Calculated properties

formula; space group; system; theory; mean distance from N to 3 Ga neighbours (for the defect's N, 64-site cell, one k-point) [Å]
zinc-blende GaAs; F-43m; Zn–N complex (ZnGa–NAs), charge state -1, C_3v symmetry; RPBE at r²SCAN's lattice; 2.036